Calculated properties

## the reaction SiCl3N(CH3)2* → SiCl2N(CH3)2* + Cl* on Si-terminated tetragonal MoSi2(112)
r2SCAN+rVV10//rev-vdW-DF2 results
remark: not checked against measurements
energy of reaction with all species adsorbed separately: -1.47 eV